Calculated properties

At the r2SCAN level, the (100) surface of VNi4Ge in No. 12 shows a ΔE_H* (r2SCAN) of -0.93 eV, a DFT-r2SCAN CO adsorption energy of -2.12 eV and a ΔE(H*) − ΔE(CO*) computed with r2SCAN of 1.19 eV.
At the r2SCAN level, the (010) surface of Ti3Ta2B6 in No. 65 shows a ΔE_H* (r2SCAN) of -1.17 eV.
At the r2SCAN level, the (11-20) surface of Ta2Mn3Si in No. 194 shows a ΔE_H* (r2SCAN) of -0.88 eV, a ΔE_Cl* (r2SCAN) of -2.38 eV and a r2SCAN-calculated ΔΔE_ads(H − Cl) of 1.49 eV.
At the r2SCAN level, Mg4Rh3Zn in No. 139 (remark: −0.93 eV on another face) shows a ΔE_H* (r2SCAN) of -0.43 eV.
At the r2SCAN level, the (10-13) surface of Hf2ZrB6 in No. 191 shows a ΔE_H* (r2SCAN) of -1.14 eV, a ΔE_N* (r2SCAN) of -1.78 eV and a r2SCAN-calculated ΔΔE_ads(H − N) of 0.64 eV.
According to r2SCAN, the (111) surface of TaZn3 in No. 221 has a ΔE_H* (r2SCAN) of -0.69 eV, a DFT-r2SCAN OH adsorption energy of -1.628 eV and a ΔE(H*) − ΔE(OH*) computed with r2SCAN of 0.94 eV.
At the r2SCAN level, the (10-11) surface of hR24-tungsten triboride in No. 166 shows a ΔE_H* (r2SCAN) of -1.39 eV, a DFT-r2SCAN OH adsorption energy of -1.89 eV and a ΔE(H*) − ΔE(OH*) computed with r2SCAN of 0.50 eV.
According to r2SCAN, the (001) surface of V(SH)S in P21/m has a ΔE_H* (r2SCAN) of 1.12 eV.
At the r2SCAN level, the (001) surface of CeMo2Si2C in No. 123 shows a ΔE_H* (r2SCAN) of -0.52 eV, a DFT-r2SCAN OH adsorption energy of -1.466 eV and a ΔE(H*) − ΔE(OH*) computed with r2SCAN of 0.95 eV.
At the r2SCAN level, the (122) surface of Mo3Mn3B4 in No. 38 shows a ΔE_H* (r2SCAN) of -0.89 eV, a ΔE_N* (r2SCAN) of -1.33 eV and a r2SCAN-calculated ΔΔE_ads(H − N) of 0.44 eV.
According to r2SCAN, the (112) surface of RhCu3 in I4/mmm (slab: large) has a ΔE_H* (r2SCAN) of -0.63 eV, a DFT-r2SCAN OH adsorption energy of -0.13 eV and a ΔE(H*) − ΔE(OH*) computed with r2SCAN of -0.50 eV.
At the r2SCAN level, the (101) surface of NbRh in No. 123 shows a ΔE_H* (r2SCAN) of -0.895 eV.
According to r2SCAN, the (114) surface of TaMn3Ni12 in P4/mmm has a ΔE_H* (r2SCAN) of -0.77 eV, a ΔE_Cl* (r2SCAN) of -2.02 eV and a r2SCAN-calculated ΔΔE_ads(H − Cl) of 1.25 eV.
At the r2SCAN level, the (101) surface of LiAg in No. 141 shows a ΔE_H* (r2SCAN) of -0.14 eV, a ΔE_S* (r2SCAN) of -2.05 eV and a r2SCAN-calculated ΔΔE_ads(H − S) of 1.92 eV.
According to r2SCAN, the (110) surface of TaMnRu2 in No. 225 (slab: large) has a ΔE_H* (r2SCAN) of -0.91 eV, a DFT-r2SCAN CO adsorption energy of -2.339 eV and a ΔE(H*) − ΔE(CO*) computed with r2SCAN of 1.43 eV.
According to r2SCAN, the (110) surface of TaGe in No. 198 has a ΔE_H* (r2SCAN) of -0.907 eV.
According to r2SCAN, the (001) surface of LuCu2Si2 in I4/mmm (slab: large) has a ΔE_H* (r2SCAN) of -0.419 eV.
At the r2SCAN level, the (110) surface of TiAu2 in No. 139 shows a ΔE_H* (r2SCAN) of -0.179 eV, a DFT-r2SCAN CO adsorption energy of -1.19 eV and a ΔE(H*) − ΔE(CO*) computed with r2SCAN of 1.01 eV.
At the r2SCAN level, the (112) surface of Cu6Sn5 in C2/c shows a ΔE_H* (r2SCAN) of -0.098 eV.
At the r2SCAN level, Ti5TaC5 in Cm (slab: large) shows a ΔE_H* (r2SCAN) of -1.14 eV, a ΔE_Cl* (r2SCAN) of -2.53 eV and a r2SCAN-calculated ΔΔE_ads(H − Cl) of 1.39 eV.
At the r2SCAN level, the (001) surface of Zr2Cd3 in No. 139 (slab: large) shows a ΔE_H* (r2SCAN) of 0.13 eV, a DFT-r2SCAN OH adsorption energy of -0.142 eV and a ΔE(H*) − ΔE(OH*) computed with r2SCAN of 0.27 eV.
At the r2SCAN level, the (10-10) surface of Zr5FeSb3 in P63/mcm shows a ΔE_H* (r2SCAN) of -1.12 eV, a ΔE_O* (r2SCAN) of -2.85 eV and a r2SCAN-calculated ΔΔE_ads(H − O) of 1.73 eV.
At the r2SCAN level, the (210) surface of HoRhZn in Pnma shows a ΔE_H* (r2SCAN) of -0.54 eV, a ΔE_S* (r2SCAN) of -2.181 eV and a r2SCAN-calculated ΔΔE_ads(H − S) of 1.64 eV.
According to r2SCAN, the (11-20) surface of PdBi in No. 194 (slab: large) has a ΔE_H* (r2SCAN) of -0.09 eV, a ΔE_S* (r2SCAN) of -0.38 eV and a r2SCAN-calculated ΔΔE_ads(H − S) of 0.29 eV.
According to r2SCAN, the (001) surface of Mo3Pd5 in No. 25 has a ΔE_H* (r2SCAN) of -0.52 eV, a ΔE_S* (r2SCAN) of -2.371 eV and a r2SCAN-calculated ΔΔE_ads(H − S) of 1.86 eV.
At the r2SCAN level, the (11-22) surface of Zr5Si3N in No. 193 shows a ΔE_H* (r2SCAN) of -1.23 eV.
According to r2SCAN, the (001) surface of Mn8Si2B3 in No. 59 has a ΔE_H* (r2SCAN) of -0.86 eV, a ΔE_S* (r2SCAN) of -2.63 eV and a r2SCAN-calculated ΔΔE_ads(H − S) of 1.77 eV.
According to r2SCAN, the (01-111) surface of Y6Se3S2 in No. 166 has a ΔE_H* (r2SCAN) of -1.28 eV, a ΔE_Cl* (r2SCAN) of -3.42 eV and a r2SCAN-calculated ΔΔE_ads(H − Cl) of 2.14 eV.
According to r2SCAN, the (001) surface of MgTiGa2 in No. 123 (slab: large) has a ΔE_H* (r2SCAN) of -0.34 eV, a DFT-r2SCAN OH adsorption energy of -1.902 eV and a ΔE(H*) − ΔE(OH*) computed with r2SCAN of 1.57 eV.
At the r2SCAN level, the (10-14) surface of TiNbC2 in R-3m shows a ΔE_H* (r2SCAN) of 0.04 eV, a DFT-r2SCAN OH adsorption energy of -0.24 eV and a ΔE(H*) − ΔE(OH*) computed with r2SCAN of 0.28 eV.
At the r2SCAN level, the (001) surface of V2FeB2 in No. 127 (slab: large) shows a ΔE_H* (r2SCAN) of -1.61 eV, a ΔE_S* (r2SCAN) of -4.51 eV and a r2SCAN-calculated ΔΔE_ads(H − S) of 2.90 eV.
According to r2SCAN, the (20-21) surface of LaNi4Ga6 in P-6m2 has a ΔE_H* (r2SCAN) of -0.50 eV, a DFT-r2SCAN CO adsorption energy of -1.846 eV and a ΔE(H*) − ΔE(CO*) computed with r2SCAN of 1.34 eV.